Q: What does PBEsol at r²SCAN's lattice give for a pair made of a boron-for-silicon substitution and a lanthanum-for-hafnium substitution (BSi–LaHf) in zircon-type hafnium silicate (Cs geometry, charge q = 0)?
A: The interatomic distance d_B–O from the defect B, averaged over 2 adjacent O atoms is 1.382 Å.